DFT results

[PBEsol] BeZn4Se4Te [Cm, No. 8]: bulk elastic modulus = 64 GPa